interstitial C near SiO₂ on the (0001) and (000-1) faces of 4H-SiC, 0.7 Å into the 4H-SiC from interface 2, the C face, (000-1), of 4H-SiC against SiO2, bonded to 1 C + 3 Si at charge +2, bonded to 1 C + 1 H + 2 Si at charge -2; HSE06 (remark: one site in one model; this method missed its lab check; includes rebonding); vertical transition level for charge +1 to 0 above the VBM of 4H-SiC: 2.88 eV; Franck-Condon shift in the final state of the +1 → 0 charge transition: 1.70 eV; total mass-weighted displacement, +1/0: 5.2 amu^½ Å